Calculated properties

With r2SCAN+D4, we obtain for ZnGa2SiAs4 (No. 121) (+2% (100) biaxial strain) a theoretical smallest direct gap of 0.945 eV.

With evGW0@r2SCAN, we obtain for CaCdHf2O6 (No. 44) a theoretical smallest direct gap of 4.566 eV.

Calculations on Sr2OTe (No. 129) with DD-RSH-CAM+SOC yield a theoretical smallest direct gap of 3.236 eV.

Calculations on BaMgPF (P4/nmm) (on the lattice of BaMgAsF) with HSE06 hybrid DFT yield a theoretical smallest direct gap of 2.475 eV.

With DD-r2SCANH, we obtain for HfPb2GeO8 (No. 44) a theoretical smallest direct gap of 2.220 eV.

With r2SCAN+D3(BJ)-ATM, we obtain for RbLiCdO2 (C2/m) (+3% biaxial strain in the (001) plane) a theoretical smallest direct gap of 1.685 eV.

With GW (G0W0@HSE06), we obtain for TeSeO6 (R-3) a theoretical smallest direct gap of 3.350 eV.

Calculations on GeSi3 (No. 187) (-3% (0001) biaxial strain) with SOGGA11-X yield a theoretical smallest direct gap of 3.704 eV.